Simulation summary

compound & symmetry & method & result \\
\hline
BiZrO$_4$ & P-1 & r2SCAN+rVV10 & crystal density 7.73 g/cm3; formation energy with respect to competing phases 45 meV/atom; cohesive energy 5.76 eV atom⁻¹ \\
BiSb$_3$S$_6$ & Pmc2$_1$ & r2SCAN+rVV10 & crystal density 5.15 g/cm3; formation energy with respect to competing phases 4 meV/atom; cohesive energy 3.29 eV atom⁻¹ \\
PtAu$_2$ & I4/mmm & r²SCAN & crystal density 19.52 g/cm3; formation energy with respect to competing phases 34 meV/atom; cohesive energy 4.11 eV atom⁻¹; Fermi-level density of states 0.40 per eV per atom \\
Ba2Zr7O16 & R-3 & r2SCAN+rVV10 & crystal density 5.93 g/cm3; formation energy with respect to competing phases 36 meV/atom; cohesive energy 7.39 eV atom⁻¹ \\